r2SCAN meta-GGA run on Tc2Ti15Ca13Ba2O48 (space group P1, triclinic) finished: density = 4.49 g/cc, formation energy ΔEcp relative to the most competing phases = 57 meV per atom, cohesive energy of the solid = 6.40 eV/atom
r2SCAN meta-GGA run on CuHfSi (space group Pnma, orthorhombic), (001) slab finished: vacuum work function = 4.56 eV
r2SCAN+rVV10 run on Cs5AuSe2 (space group I4/mcm) finished: calculated band-gap energy = 1.56 eV
r2SCAN meta-GGA run on ordered LiTa0.125Nb0.875O3 (space group R3, rhombohedral) finished: electron polaron level depth (E_CBM − ε_pol) = 1.06 eV, self-trapping energy of the electron polaron = 0.40 eV, energy level below the CBM of an electron self-trapped on Nb = 1.06 eV